Computed values

formula  case  functional  normal traction at 30% strain [GPa]  normal traction at 33% strain [GPa]  normal traction at 36% strain [GPa]
perfect-crystal NiAl (CsCl structure type)  mode I loading normal to (112) at 0 K, fixed cross-section, no shear, slip suppressed by the minimum cell size, tension positive  PBEsol  27.8  27.5  27.2